Calculations on monoclinic Y2ScAlN4 (space group C2/m) with DFT-PBEsol yield a mean bond length between the Al site and its 6 nearest neighbours of 2.205 Å.

Calculations on monoclinic InAlGe2O7 (space group C2/m) with DFT-PBEsol yield a mean bond length between the Al site and its 6 nearest neighbours of 1.941 Å.

Calculations on monoclinic CaAlCl5 (space group C2/c) with DFT-r2SCAN yield a mean bond length between the Al site and its 6 nearest neighbours of 2.330 Å.